Calculated properties

Sn$_5$W$_8$O$_{22}$ (P6$_3$/m, #176), (0001) facet; DFT-r2SCAN (remark: may be polar); γ$_{surf}$: 1.08 J/m2
Tb4As3Se (I4/mmm); r2SCAN+rVV10; volume: 24.3 Å^3/atom
Gd$_3$YV$_4$O$_{16}$ (C222, #21); r2SCAN+U (remark: the magnetic order is undecided); net magnetic moment μ: 0.29 Bohr magnetons per atom
CsCdAuS$_2$ (Cmme, #67), neutral vacant cadmium site (VCd), Cd-rich; DFT-r2SCAN; formation energy E$_f$: 3.06 eV
MgCd2O3 (Cmc21), neutral O vacancy, O-rich; DFT-HSE06; formation energy E$_f$: 3.10 eV
MnNiBi (F$\bar{4}$3m, #216); DFT-r2SCAN; highest magnetic moment on any atom: 4.02 μ_B; net magnetization: 0.87 T; Fermi-level spin polarization magnitude: 40 %; energy gain of the FM state over the most stable alternative spin configuration: 131 meV per magnetic atom
Al2Ge2O7 (C2/c); DFT-r2SCAN; elastic shear modulus: 67 GPa; Young's modulus: 171 GPa
lautite (CuAsS), (100) facet; the study of adsorption in HSE06 (starting from r2SCAN's structures) (remark: at this coverage); E$_{ads}$(H) from HSE06: 0.37 eV; E$_{ads}$(H) − E$_{ads}$(S) (HSE06): -0.40 eV
GdFeNi$_4$ (Cmmm, #65), (100) facet; DFT-r2SCAN; γ$_{surf}$: 2.12 J/m2
LiCdAsO$_4$ (Cmcm, #63); DFT-HSE06; theoretical bandgap: 4.00 eV
Fe$_5$Co$_4$Ge (C2/m, #12), compare: elements; BEEF-vdW; BEEF-vdW formation energy: -0.116 eV/atom; Bayesian error estimate for the energy of formation (BEEF-vdW): 0.047 eV/atom
Ba$_3$Pt$_2$Sb$_3$ (P$\bar{6}$2m, #189); DFT-r2SCAN; net magnetic moment μ: 0.00 Bohr magnetons per atom
NaInSn2 (P212121); r2SCANh; theoretical bandgap: 0.71 eV
thorium tellurite (P2$_1$/c, #14); DFT-r2SCAN; elastic shear modulus: 26 GPa; Young's modulus: 66 GPa
Y$_{16}$W$_7$ReO$_{48}$ (P1, #1); DFT-r2SCAN; E$_{form}$: -3.26 eV/atom
Ti$_2$PdCu$_2$ (P4/nmm, #129), (110) facet; the study of adsorption in HSE06+D4 (starting from r2SCAN's structures); hydrogen adsorption energy E$_{ads}$ at the HSE06-D4 level: -1.06 eV; energy of adsorption of CO from the D4-corrected HSE06 hybrid functional: -3.54 eV; difference in adsorption energies (H minus CO) at the HSE06-D4 level: 2.48 eV